* CaYNi$_4$Si$_4$ (calcium yttrium nickel silicide) (Cmmm): r²SCAN density of states within about 0.4 eV of the Fermi level 0.596 states/eV per atom
* intermetallic La$_2$Pt$_4$Ga$_3$Al (P$\bar{4}$m2): GGA-PBEsol density of states within about 0.4 eV of the Fermi level 0.657 states/eV per atom
* intermetallic Ir$_5$Rh$_3$ (P4/mmm), Ag incorporated on the Rh sublattice (site 2 of 2), 16.7% Ag: LDA density of states within about 0.4 eV of the Fermi level 1.147 states/eV per atom
* La$_2$Au$_3$AgSi$_4$ (lanthanum gold silver silicide) (P$\bar{4}$m2), In incorporated on the Au sublattice (5-fold site), 1 in 12: r2SCAN+SOC density of states within about 0.4 eV of the Fermi level 0.296 states/eV per atom
* PtNi5Al6 (Cmmm), neutral Ni vacancy (site 3 of 3), 36-atom cell: HSE density of states within about 0.4 eV of the Fermi level 0.296 states/eV per atom
* TiAl3-type Pd3In (I4/mmm), Rh substituting for Pd (site 2 of 2), 1 in 24: GGA-PBEsol density of states within about 0.4 eV of the Fermi level 0.684 states/eV per atom
* PtCu (Pmc21): HSE density of states within about 0.4 eV of the Fermi level 0.439 states/eV per atom
* Ba$_8$Au$_2$AgP (barium gold silver phosphide) (P2/m): GGA-PBEsol density of states within about 0.4 eV of the Fermi level 0.886 states/eV per atom